DFT results

When (1-ethyl-1,4-cyclohexadiene)(ethylbenzene)ruthenium adsorbed on a full inhibitor layer of trimethoxy(propyl)silane (bound by Si(nPr)(OMe)3 + H* → SiC5H13O2* + CH4O; 2.8 per nm²) on amorphous SiO2 film surface with an areal OH density of 4.1/nm² (1.45 nm² cell) is calculated with HSE06-D3(BJ)//r²SCAN+rVV10 (remark: not checked against measurements; crowded by its periodic images; one patch of a glass that a learned potential made; the slab has a lower form), the molecular adsorption energy (negative if bound) is -0.67 eV.
We ran r²SCAN+rVV10 on (ethylcyclopentadienyl)(pyrrolyl)ruthenium adsorbed on a full inhibitor layer of acetic acid (bound by AcOH → C2H3O2* + ½ H2; 7.6 per nm²) on bare Ru(0001) (1.57 nm² cell) (remark: not checked against measurements) and found that its molecular adsorption energy (negative if bound) is -0.55 eV.
We ran r²SCAN+rVV10 on bis(cyclopentadienyl)dihydridomolybdenum adsorbed on a full inhibitor layer of bis(dimethylamino)dimethylsilane (bound by SiMe2(NMe2)2 → SiC4H12N* + C2H6N*; 1.3 per nm²), less one molecule per cell, on bare W(110) surface (1.48 nm² cell) (remark: not checked against measurements) and found that its molecular adsorption energy (negative if bound) is -4.67 eV.
We ran r²SCAN+rVV10 on HfCl4 adsorbed on a full inhibitor layer of butanethiol (bound by BuSH → C4H9S* + ½ H2; 6.1 per nm²) on bare Cu(111) surface (1.48 nm² cell) (remark: not checked against measurements) and found that its molecular adsorption energy (negative if bound) is -0.30 eV.
We ran r²SCAN+rVV10 on (2,4-dimethylpentadienyl)(ethylcyclopentadienyl)ruthenium adsorbed on amorphous HfO2 film surface with an areal OH density of 6.7/nm² (1.19 nm² cell) (remark: not checked against measurements; one patch of a glass that a learned potential made) and found that its molecular adsorption energy (negative if bound) is -1.43 eV.
We ran rev-vdW-DF2//r²SCAN+rVV10 on tetrakis(dimethylamido)titanium adsorbed on a full inhibitor layer of acetic acid (bound by AcOH + NH2* → C2H3O2* + NH3; 4.3 per nm²) on amorphous Si3N4 surface with 4.3 NH2 nm⁻² and 4.3 NH nm⁻² (1.16 nm² cell) (remark: not checked against measurements; one patch of a glass that a learned potential made; the slab has a lower form) and found that its molecular adsorption energy (negative if bound) is -0.73 eV.
We ran rev-vdW-DF2//r²SCAN+rVV10 on MoF6 adsorbed on a full inhibitor layer of (dimethylamino)trimethylsilane (bound by SiMe3(NMe2) + H* → SiC3H9* + C2H7N; 2.7 per nm²), less one molecule per cell, on amorphous Al2O3 film surface with an areal OH density of 7.2/nm² (1.11 nm² cell) (remark: not checked against measurements; one patch of a glass that a learned potential made; the slab has a lower form) and found that its molecular adsorption energy (negative if bound) is -0.71 eV.
We ran rev-vdW-DF2//r²SCAN+rVV10 on tricarbonyl(trimethylenemethane)ruthenium adsorbed on a full inhibitor layer of acetylacetone (enol) (bound by Hacac → C5H7O2* + ½ H2; 3.3 per nm²) on bare Mo(110) surface (1.54 nm² cell) (remark: not checked against measurements) and found that its molecular adsorption energy (negative if bound) is -0.45 eV.